Calculated properties

La,V co-doped antipolar orthorhombic Pbca ZrO2 with 9.38% La and 9.38% V on the cation sites, stress-free, one quasi-random Zr26La3V3O64 cell / r²SCAN (remark: not checked against measurements; the polar phase is strongly distorted) / energy relative to the polar Pca21 phase 44.0 meV per formula unit
Pbcn-phase Hf0.5Zr0.5O2 supercell with substitutional doping of 6.25 Al per 100 cations and 3.12 F per 100 anions, stress-free, one quasi-random Hf15Zr15Al2O62F2 cell / HSE06 on r2SCAN+rVV10 geometries (remark: not checked against measurements) / energy relative to the polar Pca21 phase 2.9 meV per formula unit
antipolar orthorhombic (Pbca) Hf0.25Zr0.75O2 doped with 3.12 cat.% Sr, charge-compensated by oxygen vacancies on 1.56% of the O sites, stress-free, one quasi-random Zr24Hf7SrO63 cell / r2SCAN+rVV10 (remark: not checked against measurements) / energy relative to the polar Pca21 phase -14.6 meV per formula unit
tetragonal (P42/nmc) HfO2 with Y on 6.25% of the cation sites and H on 3.12% of the anion sites, stress-free, one quasi-random Hf30Y2O62H2 cell / r2SCAN+rVV10 (remark: this method missed its lab check) / energy relative to the polar Pca21 phase 64.4 meV per formula unit
tetragonal (P42/nmc) HfO2 co-doped with Y on 12.5% and Ti on 6.25% of the cation sites, with compensating vacancies on 3.12% of the O sites, stress-free, one quasi-random Hf26Y4Ti2O62 cell / HSE06 on r2SCAN+rVV10 geometries (remark: the same calculation in r2SCAN+rVV10 missed its lab check; the polar phase is strongly distorted; the tetragonal cell is distorted, and is tetragonal only on average) / energy relative to the polar Pca21 phase -17.9 meV per formula unit
t-phase HfO2 (space group P42/nmc) with 3.12 cation% Ca and 3.12 cation% Mo, stress-free, one quasi-random Hf30CaMoO64 cell / r²SCAN (remark: the same calculation in r2SCAN+rVV10 missed its lab check) / energy relative to the polar Pca21 phase 44.6 meV per formula unit
t-phase Hf0.5Zr0.5O2 (space group P42/nmc) with 3.12 cation% Ca and 6.25 cation% Ta, stress-free, one quasi-random Zr15Hf14Ta2CaO64 cell / GGA-PBEsol (remark: the same calculation in r2SCAN+rVV10 missed its lab check; the tetragonal cell is distorted, and is tetragonal only on average) / energy relative to the polar Pca21 phase 38.4 meV per formula unit
tetragonal (P42/nmc) ZrO2 with La on 3.12% of the cation sites and Cl on 1.56% of the anion sites, stress-free, one quasi-random Zr31LaO63Cl cell / r²SCAN (remark: the same calculation in r2SCAN+rVV10 missed its lab check; the tetragonal cell has distorted in this method) / energy relative to the polar Pca21 phase 37.5 meV per formula unit
non-polar orthorhombic (Pbcn) HfO2 with Se on 3.12% of the anion sites, stress-free, Hf32O62Se2 cell / GGA-PBEsol (remark: not checked against measurements) / energy relative to the polar Pca21 phase 16.7 meV per formula unit
P21/c monoclinic phase of ZrO2 with Tm dopants at 6.25% of cation sites and charge-neutralizing O vacancies at 1.56% of sites, stress-free, one quasi-random Zr30Tm2O63 cell / r²SCAN (remark: not checked against measurements) / energy relative to the polar Pca21 phase -42.9 meV per formula unit
Pbcn-phase Hf0.5Zr0.5O2 supercell with substitutional doping of 3.12 Al per 100 cations and 1.56 H per 100 anions, stress-free, one quasi-random Zr16Hf15AlO63H cell / HSE06 on r2SCAN+rVV10 geometries (remark: not checked against measurements) / energy relative to the polar Pca21 phase 18.0 meV per formula unit
tetragonal (P42/nmc) HfO2 with S on 6.25% of the anion sites, stress-free, Hf32O60S4 cell / GGA-PBEsol (remark: the same calculation in r2SCAN+rVV10 missed its lab check; the tetragonal cell is distorted, and is tetragonal only on average) / energy relative to the polar Pca21 phase 49.7 meV per formula unit
t-phase HfO2 (space group P42/nmc) with 9.38 cation% La and 9.38 cation% V, stress-free, one quasi-random Hf26La3V3O64 cell / HSE06 on r2SCAN+rVV10 geometries (remark: the same calculation in r2SCAN+rVV10 missed its lab check; the polar phase is strongly distorted; the tetragonal cell is distorted, and is tetragonal only on average) / energy relative to the polar Pca21 phase -22.3 meV per formula unit
Pbcn-phase HfO2 with Eu substituting 6.25% of the cations, compensated by O vacancies at 1.56% of O sites, stress-free, one quasi-random Hf30Eu2O63 cell / GGA-PBEsol (remark: not checked against measurements) / energy relative to the polar Pca21 phase 82.0 meV per formula unit
antipolar Pbca Hf0.5Zr0.5O2 co-doped with 3.12% La and 3.12% Gd on the cation sublattice and charge-compensated by 1.56% vacancies on the O sublattice, stress-free, one quasi-random Hf15Zr15LaGdO63 cell / r²SCAN (remark: not checked against measurements) / energy relative to the polar Pca21 phase -11.4 meV per formula unit
non-polar orthorhombic (Pbcn) HfO2 with Ba on 6.25% of the cation sites and W on 6.25% of the cation sites, stress-free, one quasi-random Hf28Ba2W2O64 cell / r2SCAN+rVV10 (remark: not checked against measurements) / energy relative to the polar Pca21 phase 7.8 meV per formula unit